Computed values

Task: estimate the r2SCAN meta-GGA result for a Zn atom (bonded to 4 O; 3.21 Å from the defect) at an O vacancy holding one H (charge -1; as H on metal; the missing O was bonded to 4 Zn; nearest metals Zn at 1.7 Å, Zn at 1.8 Å, Zn at 1.9 Å, Zn at 2.1 Å and Zn at 3.2 Å) in a-InZnO (In:Zn = 1:5) (remark: such values missed their lab check; a learned potential made the glass; it may ionize in a larger cell; metals trap two of the electrons, and in HSE06 such forms are almost never as stable as charge +1).
Answer: quadrupole coupling C_Q of ⁶⁷Zn 30.0 MHz and field-gradient asymmetry η 0.55

Q: What does r2SCAN meta-GGA give for a Zn atom (bonded to 4 O at 1.91 to 1.97 Å) in amorphous In-Zn oxide (In:Zn = 1:2) (defect-free, quenched sample 4) (remark: such values missed their lab check; a learned potential made the glass)?
A: The quadrupole coupling C_Q of ⁶⁷Zn is 20.2 MHz and the field-gradient asymmetry η is 0.52.

Task: estimate the HSE06 on r2SCAN geometries result for a Zn atom (bonded to 5 O; to 4 O without the defect; 3.67 Å from the defect) at interstitial H (charge -1; as H on metal; nearest metals In at 1.8 Å, Ga at 1.9 Å, In at 2.5 Å, Zn at 2.6 Å and In at 3.2 Å) in amorphous In-Ga-Zn oxide (In:Ga:Zn = 2:3:1) (remark: such values missed their lab check; a learned potential made the glass; usually not the lowest form at this charge).
Answer: quadrupole coupling C_Q of ⁶⁷Zn 19.7 MHz

Task: estimate the r2SCAN meta-GGA result for a Zn atom (bonded to 4 O; 1.94 Å from the defect) at an O vacancy (charge +2; the missing O was bonded to 2 In and 1 Zn; nearest metals Zn at 1.9 Å, In at 2.2 Å, In at 2.3 Å, In at 3.2 Å and In at 3.5 Å) in amorphous multicomponent oxide with In, Ga and Zn cations in a mole ratio of 10:1:1 (remark: such values missed their lab check; a learned potential made the glass).
Answer: quadrupole coupling C_Q of ⁶⁷Zn -22.1 MHz and field-gradient asymmetry η 0.39